First-principles data

| Formula | Space group | System | Theory | Result |
|---|---|---|---|---|
| TaNbC | P3m1 | - | DFT-PBEsol | formation energy per atom -0.61 eV per atom |
| La₂H₅ (lanthanum hydride) | No. 141 | neutral O interstitial defect (Oᵢ), 28-atom supercell, H-rich conditions | SevenNet-l3i5 (machine-learned potential) | formation energy E_f -4.96 eV |
| HfPt₂S₃Se₃ | No. 156 | Bi incorporated on the Se sublattice (Bi_Se) (site 2 of 3), 1/12 substitution | r2SCAN+D3(BJ) | substitutional energy 2.78 eV |
| intermetallic Ti₃TaMn₂ | - | (101) film, roughly 11 angstroms thick, using the ordered phase's crystallographic axes | DFT-r2SCAN | DOS near E_F (about ±0.2 eV) 0.846 states/eV per atom; DOS spin polarization near E_F -8.28 %; max. atomic spin moment m_s 4.120 μB |